Crystal  Case  Theory  Remark  Segregation energy from a substitutional site in bulk TiSi2 (negative if bound) [eV]
Cl substituting for Si at the coincidence interface of C54 TiSi2(001) with Ti-terminated TiN(111)  substituting on the most compressed Si site, one solute atom per 1.38 nm², matched at 7:19 surface cells, rotated by 4.2°, TiN strained by -3.1% and -3.6%, with a the shortest axis and c the longest  DFT (r2SCAN)  not checked against measurements; an idealized interface, with no sites tried inside the TiN; may not be fully relaxed; the host has moments that may be an artifact; the interface was relaxed in a higher electronic state  -0.49
atom of chlorine in place of silicon at the coherent boundary between the (001) face of C54 TiSi2 and the O-terminated (0001) face of α-quartz SiO2  substituting on the most open Si site, one solute atom per 0.59 nm², matched at 1:1 surface cells, rotated by 0.1°, SiO2 strained by -2.9% and -3.4%, with a the shortest axis and c the longest  DFT (r2SCAN)  not checked against measurements; an idealized interface, with no sites tried inside the SiO2  -2.13